Computed values

## antiperovskite trisodium oxybromide
r2SCAN meta-GGA results
net magnetic moment: 0.00 μB/atom

## B20 manganese monosilicide [P2<sub>1</sub>3]
r2SCAN meta-GGA results
net magnetic moment: 1.01 μB/atom
experiment: saturation moment per atom = 0.2 μB (below Curie temperature)

## Y2InSe [P63/mmc]
r2SCAN meta-GGA results
net magnetic moment: 0.00 μB/atom

## Hf<sub>5</sub>Sn<sub>3</sub> [P6<sub>3</sub>/mcm]
r2SCAN meta-GGA results
net magnetic moment: 0.00 μB/atom

## MgPd<sub>3</sub>Sn [C2/c]
r2SCAN meta-GGA results
net magnetic moment: 0.00 μB/atom

## Cd<sub>4</sub>TeSe<sub>3</sub> [Pmm2]
B3LYP results
net magnetic moment: 0.00 μB/atom

## ZnAl<sub>5</sub> [P-3m1]
vdW-DF3-opt2 results
net magnetic moment: 0.00 μB/atom

## Li<sub>2</sub>MgTiO<sub>4</sub> [I-4m2]
r2SCAN+rVV10 results
net magnetic moment: 0.00 μB/atom

## L12 TaCo<sub>3</sub> [Pm-3m]
r2SCAN meta-GGA results
net magnetic moment: 0.46 μB/atom

## silver plumbite [C2/c]
r2SCAN meta-GGA results
net magnetic moment: 0.00 μB/atom

## Cd2Zn2TeSe3 [C2]
HSEsol results
net magnetic moment: 0.00 μB/atom

## BaAgTeF [P4/nmm]
r2SCAN+rVV10 results
net magnetic moment: 0.00 μB/atom

## gallium(III) selenide [I4<sub>1</sub>md]
r2SCAN meta-GGA results
net magnetic moment: 0.00 μB/atom

## LuWN2 [Pnma]
r2SCAN+rVV10 results
net magnetic moment: 0.00 μB/atom

## In2AlN3 [Cmc21]
HSEsol results
net magnetic moment: 0.00 μB/atom

## lithium gadolinium molybdate [I-4]
r2SCAN+U results
remark: the magnetic order is undecided
net magnetic moment: 0.58 μB/atom

## DyPSe4 [P-1]
HSE06 hybrid DFT results
remark: 4f moments left out
net magnetic moment: 0.00 μB/atom

## fluorite-type PtSn<sub>2</sub>
r2SCAN meta-GGA results
net magnetic moment: 0.00 μB/atom

## NdBiO3 [R3c]
r2SCAN meta-GGA results
remark: 4f moments left out
net magnetic moment: 0.00 μB/atom

## BaMg<sub>2</sub>Si<sub>2</sub> [I4/mmm]
optB86b-vdW results
net magnetic moment: 0.00 μB/atom

## BaAu<sub>2</sub>S<sub>2</sub> [I4<sub>1</sub>/amd]
HSEsol results
net magnetic moment: 0.00 μB/atom

## Mn<sub>3</sub>GeC [Pm-3m]
r2SCAN meta-GGA results
net magnetic moment: 0.60 μB/atom

## LiAg3O4 [Cmmm]
r2SCAN meta-GGA results
net magnetic moment: 0.00 μB/atom

## Ba<sub>5</sub>Bi<sub>3</sub>F [Pnma]
r2SCAN+rVV10 results
net magnetic moment: 0.00 μB/atom